{"compound": "tetragonal Pt₃RuTh₂Si₄", "space_group": "P4̄m2, #115", "method": "r2SCAN", "imaginary dielectric function ε2 (interband only) at 3 eV": 16, "imaginary dielectric function ε2 (interband only) at 5 eV": 11}
{"compound": "trigonal RuPtSrO₆", "space_group": "P312, #149", "method": "r2SCAN", "imaginary dielectric function ε2 (interband only) at 3 eV": 2.4, "imaginary dielectric function ε2 (interband only) at 5 eV": 4.3}
{"compound": "WAl2", "space_group": "P6422", "method": "r2SCAN", "imaginary dielectric function ε2 (interband only) at 3 eV": 8.2, "imaginary dielectric function ε2 (interband only) at 5 eV": 16}
{"compound": "orthorhombic RuZrB₄", "space_group": "Pbam, #55", "method": "r2SCAN", "imaginary dielectric function ε2 (interband only) at 0.5 eV": 60, "imaginary dielectric function ε2 (interband only) at 0.75 eV": 39, "imaginary dielectric function ε2 (interband only) at 1 eV": 35, "imaginary dielectric function ε2 (interband only) at 1.25 eV": 27, "imaginary dielectric function ε2 (interband only) at 1.5 eV": 22, "imaginary dielectric function ε2 (interband only) at 2 eV": 20}
{"compound": "MnRuRhSn", "space_group": "F-43m", "method": "r2SCAN", "imaginary dielectric function ε2 (interband only) at 0.5 eV": 23, "imaginary dielectric function ε2 (interband only) at 0.75 eV": 23, "imaginary dielectric function ε2 (interband only) at 1 eV": 24, "imaginary dielectric function ε2 (interband only) at 1.25 eV": 19, "imaginary dielectric function ε2 (interband only) at 1.5 eV": 18, "imaginary dielectric function ε2 (interband only) at 2 eV": 18}
{"compound": "MgRh2Zn6", "space_group": "C2/m", "method": "r2SCAN", "imaginary dielectric function ε2 (interband only) at 3 eV": 13, "imaginary dielectric function ε2 (interband only) at 5 eV": 7.8}
{"compound": "hexagonal AlTaTiC", "space_group": "P6₃mc, #186", "method": "r2SCAN", "imaginary dielectric function ε2 (interband only) at 3 eV": 19, "imaginary dielectric function ε2 (interband only) at 5 eV": 14}
{"compound": "La3Ru2Cu", "space_group": "P4/mmm", "method": "r2SCAN", "imaginary dielectric function ε2 (interband only) at 0.5 eV": 54, "imaginary dielectric function ε2 (interband only) at 0.75 eV": 42, "imaginary dielectric function ε2 (interband only) at 1 eV": 41, "imaginary dielectric function ε2 (interband only) at 1.25 eV": 35, "imaginary dielectric function ε2 (interband only) at 1.5 eV": 29, "imaginary dielectric function ε2 (interband only) at 2 eV": 23}